With DFT (r2SCAN), we obtain for Sc4Pd3 (R-3m) a ρλ figure of merit along the worst transport axis of 15.2 ×10⁻¹⁶ Ω m². Calculations on V8MoRu2 (C2/m) with DFT (r2SCAN) yield a ρλ figure of merit along the worst transport axis of 11.7 ×10⁻¹⁶ Ω m². Calculations on Ti₂PdPt (No. 123) with DFT (r2SCAN) yield a ρλ figure of merit along the worst transport axis of 10.8 ×10⁻¹⁶ Ω m². With DFT (r2SCAN), we obtain for Co₄Zn₃ (No. 139) a ρλ figure of merit along the worst transport axis of 14.8 ×10⁻¹⁶ Ω m² and a current spin polarisation P of 52 %. Calculations on Li₆Ni₅O₁₀ (No. 2) with r²SCAN+U yield a ρλ figure of merit along the worst transport axis of 392 ×10⁻¹⁶ Ω m² and a current spin polarisation P of 100 %. Calculations on ordered Sr₀.₅Ca₀.₅MgSn (No. 156) with DFT (r2SCAN) yield a ρλ figure of merit along the worst transport axis of 175 ×10⁻¹⁶ Ω m². Calculations on Co3ZnAl4 (P4/mmm) with DFT (r2SCAN) yield a ρλ figure of merit along the worst transport axis of 70.9 ×10⁻¹⁶ Ω m². With DFT (r2SCAN), we obtain for ScAu₄Al₃ (No. 166) a ρλ figure of merit along the worst transport axis of 12.5 ×10⁻¹⁶ Ω m².